{"compound": "Mg2OsH6", "space_group": "Fm-3m", "system": "(111) surface, 3.8 Å film", "method": "SCAN", "remark": "doubtful: it includes the strain energy of another functional's geometry", "surface energy σ [J m-2]": 0.52}
{"compound": "Pt2Si3", "space_group": "P63/mmc", "method": "PW91", "density of electronic states g(E) within roughly 0.2 eV on either side of the Fermi level [states/eV per atom]": 0.292}
{"compound": "cuprite cuprous oxide(111) slab", "system": "t_film = 12.4 Å", "method": "PBE", "average nearest-neighbor distance [Å]": 1.859, "film thickness (nucleus to nucleus) [Å]": 11.30, "separation of the closest pair of atoms [Å]": 1.833}
{"compound": "GeSi3C3Sn", "space_group": "P3m1", "system": "(11-20) surface, 8.3 Å film", "method": "PBE", "remark": "doubtful: the gap is so narrow that the bands may be crossed or inverted", "calculated minimum direct band gap [eV]": 0.135}